[DFT-r2SCAN] hexagonal ThNiAl [P-62m]: bulk elastic modulus = 109 GPa
[DFT-r2SCAN] orthorhombic InIrS [Pmn21]: bulk elastic modulus = 121 GPa
[DFT-PBE] orthorhombic Zr3TiNi2 [Fmm2]: bulk elastic modulus = 123 GPa
[r2SCAN+rVV10] monoclinic Ag2HgSnSe4 [Pc]: bulk elastic modulus = 48 GPa
[DFT-r2SCAN] hexagonal Zr3Be5Zn [P-62m]: bulk elastic modulus = 122 GPa
[r2SCAN+rVV10] MgAu6Sb [P4/mmm]: bulk elastic modulus = 129 GPa
[DFT-r2SCAN] cubic GdRhBi [F-43m]: bulk elastic modulus = 94 GPa
[r2SCAN+rVV10] TlTaNiS3 [Cmcm]: bulk elastic modulus = 61 GPa
[DFT-r2SCAN] rhombohedral RbLuV2O7 [R3]: bulk elastic modulus = 27 GPa
[DFT-r2SCAN] KNi4Al2As2 [I4/mmm]: bulk elastic modulus = 58 GPa
[DFT-r2SCAN] YNiIr4 [P-6m2]: bulk elastic modulus = 242 GPa
[DFT-r2SCAN] cubic Rh3AlC [Pm-3m]: bulk elastic modulus = 246 GPa